Q: What does r²SCAN+U give for trirutile cobalt(II) antimonate?
A: The rms vibrational amplitude of cobalt along a single axis at T = 298 K is 0.064 Å, the rms vibrational amplitude of antimony along a single axis at T = 298 K is 0.051 Å and the rms vibrational amplitude of oxygen along a single axis at T = 298 K is 0.073 Å.

Q: What does r²SCAN + SOC give for electrons in Ba2ZnAs2 (Ibam) (remark: The undoped crystal's own electrons and holes change the coefficient by 10 μV/K or more up to 10¹⁹ per cm³ at 900 K, and the second set's often at heavier doping and lower temperature too. Those values hang on the gap, and on giving electrons and holes the same relaxation time. r2SCAN usually makes a gap too narrow. HSE06 gives these bands a gap of 1.11 eV)?
A: The thermopower at 900 K for a doping level of 1e+18 cm⁻³ is -277 uV/K, the thermopower at 900 K for a doping level of 1e+19 cm⁻³ is -456 uV/K, the thermopower at 900 K for a doping level of 1e+20 cm⁻³ is -284 uV/K and the thermopower at 900 K for a doping level of 1e+21 cm⁻³ is -144 uV/K.

Q: What does DFT-r2SCAN give for δ-diyttrium trisulfide (P21/m) (at 300 K)?
A: The phononic part of the thermal conductivity is 3.0 W/m-K, the isotope-pure lattice thermal conductivity (LTC) is 3.0 W/m-K, the lattice thermal conductivity κ_L for 100 nm grains is 2.0 W/m-K, the thermal diffusivity of the lattice is 1.9 mm²/s, the isochoric volumetric heat capacity is 1.59 MJ/(m³ K) and the heat-capacity-weighted anharmonic phonon linewidth as a percentage of frequency is 1.8.

Q: What does DFT-r2SCAN give for alumotantite (aluminum orthotantalate)?
A: The pressure derivative of the highest mode frequency is 4.2 cm-1/GPa, the mode Grüneisen parameter of the highest-frequency phonon is 1.28, the γ_min for phonon modes with ω ≥ 50 cm-1 is -0.77 and the B is 262 GPa.

Task: estimate the DFT-r2SCAN result for Ru2Al3 (I4/mmm).
Answer: maximum phonon energy 54 meV

Q: What does r²SCAN + SOC give for p-type conduction in ScGeF7 (P21/m) (remark: The holes are so heavy that they may hop rather than move in bands, which the calculation assumes)?
A: The peak τ-scaled power factor σS²/τ at 300 K is 7.1 ×10¹⁰ W/(m K² s), the peak τ-scaled power factor σS²/τ at 600 K is 14 ×10¹⁰ W/(m K² s) and the peak τ-scaled power factor σS²/τ at 900 K is 16 ×10¹⁰ W/(m K² s).

Q: What does r²SCAN+rVV10 give for tetragonal BiOI (P4/nmm) (at 300 K)?
A: The cubic anharmonic force as a percentage of the harmonic force at classical thermal displacements is 17, the percent of heat-carrying phonon scattering due to four-phonon processes is 15 and the tunnelling contribution as a percentage of thermal conductivity is 4.

Task: estimate the DFT-r2SCAN result for BaRhAsO6 (P312) (at 600 K).
Answer: median heat-carrier speed in the most thermally conductive direction 2.1 km/s and median lifetime of heat-carrying phonons along the direction of highest thermal conductivity 4.0 ps

Task: estimate the r²SCAN and r²SCAN+rVV10 result for ZnGaAlTe3Se (P1).
Answer: maximum Pockels coefficient r_max 5.34 pm/V, largest product of the cubed refractive index and the Pockels coefficient 118 pm/V and largest electro-optic n³r normalised to the permittivity along the field 11.3 pm/V

Task: estimate the DFT-r2SCAN result for La3AgGeS7 (P63).
Answer: powder d_eff 5.20 pm/V, maximum second-order NLO coefficient d for co-polarized fundamental and SH waves 5.87 pm/V and Miller's rule coefficient Δ 0.028 pm/V

Task: estimate the r²SCAN + SOC result for p-type conduction in ZnSb2 (P21/c) (remark: The undoped crystal's own electrons and holes change the coefficient by 10 μV/K or more up to 10¹⁸ per cm³ at 600 K and up to 10¹⁹ at 900 K, and the second set's often at heavier doping and lower temperature too. Those values hang on the gap, and on giving electrons and holes the same relaxation time. r2SCAN usually makes a gap too narrow. HSE06 gives these bands a gap of 0.80 eV).
Answer: thermopower at 300 K for a doping level of 1e+18 cm⁻³ 446 uV/K, thermopower at 300 K for a doping level of 1e+19 cm⁻³ 251 uV/K, thermopower at 300 K for a doping level of 1e+20 cm⁻³ 79 uV/K and thermopower at 300 K for a doping level of 1e+21 cm⁻³ 15 uV/K

Q: What does HSE06 + SOC give for BaYAuSe3 (Cmcm)?
A: The n_i(900 K) is 5.8e+14 cm⁻³.

Task: estimate the r²SCAN+rVV10 result for TaOI2 (C2/m).
Answer: rms displacement of I along the a axis at 298 K 0.105 Å, square root of the b-axis mean-square displacement of I at 298 K 0.108 Å and I c-axis RMS displacement at 298 K 0.095 Å

Q: What does HSE06 + SOC give for p-type conduction in CuIn3P2Te2 (P-4m2)?
A: The thermopower at 300 K for a doping level of 1e+18 cm⁻³ is 350 uV/K, the thermopower at 300 K for a doping level of 1e+19 cm⁻³ is 182 uV/K, the thermopower at 300 K for a doping level of 1e+20 cm⁻³ is 95 uV/K and the thermopower at 300 K for a doping level of 1e+21 cm⁻³ is 42 uV/K.

Task: estimate the DFT-r2SCAN result for BaAgP3O9 (P212121).
Answer: max. thickness-shear k² 0.3 %, maximum e_31,f 0.10 C/m2 and max. energy harvesting FoM 0.17 GPa

Task: estimate the r²SCAN + SOC result for free carriers (electrons) in La3BiO6 (R-3) (remark: The electrons are so heavy that they may hop rather than move in bands, which the calculation assumes).
Answer: thermopower at 900 K for a doping level of 1e+18 cm⁻³ -758 uV/K, thermopower at 900 K for a doping level of 1e+19 cm⁻³ -559 uV/K, thermopower at 900 K for a doping level of 1e+20 cm⁻³ -360 uV/K and thermopower at 900 K for a doping level of 1e+21 cm⁻³ -151 uV/K

Q: What does DFT-r2SCAN give for Li4P4O8N4H4·4H2O (P-1)?
A: The ion-clamped dielectric constant is 2.38, the lattice contribution to the static dielectric constant is 1.99, the optical refractive index is 1.54, the optical birefringence is 0.025, the sub-bandgap reflectance is 0.046 and the electronic contribution to the polarizability is 25.8 Å³ per formula unit.

Q: What does r²SCAN and r²SCAN+rVV10 give for Ga2TeS2 (I41md) (remark: signs depend on the cell's orientation)?
A: The ionic contribution to the Pockels coefficient r33 is -0.17 pm/V, the ionic contribution to the Pockels coefficient r13 is -0.02 pm/V and the ionic contribution to the Pockels coefficient r51 is -0.18 pm/V.

Q: What does PBEsol + SOC give for VWMo2 (Fm-3m)?
A: The temperature coefficient of resistivity at 300 K is 0.39 % per K, the electrical resistivity at 77 K is 0.44 μΩ-cm, the electrical resistivity ρ at 300 K of a 8 nm wire oriented along the most favourable of the three axes is 15 μΩ-cm, the current-weighted electron mean free path at 300 K is 18 nm, the Drude lifetime τ_D at T = 300 K is 20 fs and the electronic part of the thermal conductivity at 300 K derived from the electrical resistivity via the W–F law is 160 W/m-K.

Task: estimate the DFT-r2SCAN result for Mg2Al4Si5O18 (Cccm).
Answer: mean on-site interatomic force constant (IFC) for Mg 161 N/m, mean on-site interatomic force constant (IFC) for Al 474 N/m, mean on-site interatomic force constant (IFC) for Si 781 N/m and mean on-site interatomic force constant (IFC) for O 367 N/m

Q: What does DFT-r2SCAN give for Ca2Pt3Zn (R-3m)?
A: The electron-phonon coupling parameter λ_ep is 0.20, the share of the total EPC constant due to the three lowest-frequency phonon branches is 34 %, the superconducting T_c is 0.00 K, the superconducting critical temperature T_c (anisotropic calculation) is 0.00 K, the electronic specific heat coefficient γ including electron-phonon enhancement is 5.0 mJ/(K² mol of formula units) and the total DOS at the Fermi level (both spins) is 0.29 per eV per atom.

Task: estimate the r²SCAN+U result for MnSbO4 (Cmmm).
Answer: rms vibrational amplitude of manganese along a single axis at T = 298 K 0.064 Å, rms vibrational amplitude of antimony along a single axis at T = 298 K 0.056 Å and rms vibrational amplitude of oxygen along a single axis at T = 298 K 0.076 Å

Q: What does DFT-r2SCAN give for Ba2AgInO4 (P4/mmm) (remark: has imaginary modes)?
A: The min. phonon freq. (imag. as negative) is -40 cm-1, the phonon cut-off frequency ν_max is 741 cm-1 and the highest LO phonon frequency at Γ is 691 cm-1.

Q: What does DFT-r2SCAN give for Zn2GeTe4 (I-42m)?
A: The powder d_eff is 137 pm/V, the maximum second-order NLO coefficient d for co-polarized fundamental and SH waves is 187 pm/V and the Miller's rule coefficient Δ is 0.219 pm/V.

Q: What does DFT-r2SCAN give for NaYGeO4 (Pnma) (at 300 K)?
A: The phononic part of the thermal conductivity is 5.0 W/m-K, the isotope-pure lattice thermal conductivity (LTC) is 5.1 W/m-K, the lattice thermal conductivity κ_L for 100 nm grains is 3.6 W/m-K, the thermal diffusivity of the lattice is 2.2 mm²/s, the isochoric volumetric heat capacity is 2.32 MJ/(m³ K) and the heat-capacity-weighted anharmonic phonon linewidth as a percentage of frequency is 2.0.

Task: estimate the DFT-r2SCAN result for SbO(AsO4) (P212121) (at 600 K).
Answer: median heat-carrier speed in the most thermally conductive direction 2.4 km/s and median lifetime of heat-carrying phonons along the direction of highest thermal conductivity 7.4 ps

Task: estimate the r²SCAN + SOC result for Cu2HgSiSeS3 (Cm) (remark: The undoped crystal's own electrons and holes change the coefficient by 10 μV/K or more up to 10¹⁸ per cm³ at 600 K and up to 10¹⁹ at 900 K, and the second set's often at heavier doping and lower temperature too. Those values, of which some even have their sign reversed, hang on the gap, and on giving electrons and holes the same relaxation time. r2SCAN usually makes a gap too narrow. HSE06 gives these bands a gap of 1.39 eV).
Answer: electrical conductivity per relaxation time σ/τ of the undoped material in its most conductive direction at 300 K 2.8e-05 ×10¹⁸ per Ω m s, electrical conductivity per relaxation time σ/τ of the undoped material in its most conductive direction at 600 K 0.026 ×10¹⁸ per Ω m s, electrical conductivity per relaxation time σ/τ of the undoped material in its most conductive direction at 900 K 0.34 ×10¹⁸ per Ω m s, relaxation-time-normalized conductivity at 300 K (undoped, second-highest principal value) 2e-05 ×10¹⁸ per Ω m s, relaxation-time-normalized conductivity at 600 K (undoped, second-highest principal value) 0.022 ×10¹⁸ per Ω m s and relaxation-time-normalized conductivity at 900 K (undoped, second-highest principal value) 0.30 ×10¹⁸ per Ω m s

Q: What does HSE06 + SOC give for p-type conduction in LiBeBO3 (P-1) (remark: The holes are so heavy that they may hop rather than move in bands, which the calculation assumes)?
A: The thermopower at 900 K for a doping level of 1e+18 cm⁻³ is 880 uV/K, the thermopower at 900 K for a doping level of 1e+19 cm⁻³ is 682 uV/K, the thermopower at 900 K for a doping level of 1e+20 cm⁻³ is 484 uV/K and the thermopower at 900 K for a doping level of 1e+21 cm⁻³ is 285 uV/K.

Task: estimate the r²SCAN+U result for MnAlF5 (C2/c).
Answer: mean on-site interatomic force constant (IFC) for Mn 155 N/m, mean on-site interatomic force constant (IFC) for Al 398 N/m and mean on-site interatomic force constant (IFC) for F 148 N/m

Task: estimate the r²SCAN + SOC result for SrY2S4 (Cmcm).
Answer: n_i(900 K) 2.9e+15 cm⁻³

Task: estimate the DFT-r2SCAN result for RbSmO2 (R-3m).
Answer: phonon free energy F_ph(50 K) 42 meV/atom, phonon free energy F_ph(100 K) 38 meV/atom, phonon free energy F_ph(200 K) 22 meV/atom, phonon free energy F_ph(298 K) -4 meV/atom, phonon free energy F_ph(600 K) -123 meV/atom and phonon free energy F_ph(1000 K) -340 meV/atom

Q: What does r²SCAN and r²SCAN+rVV10 give for ZnAl2Te3Se (P1) (remark: signs depend on the cell's orientation)?
A: The electronic contribution to the Pockels coefficient r41 is -2.68 pm/V, the electronic contribution to the Pockels coefficient r52 is -2.67 pm/V, the electronic contribution to the Pockels coefficient r63 is -2.69 pm/V, the electronic contribution to the Pockels coefficient r51 is 0.35 pm/V, the electronic contribution to the Pockels coefficient r23 is -0.43 pm/V and the electronic contribution to the Pockels coefficient r43 is -0.31 pm/V.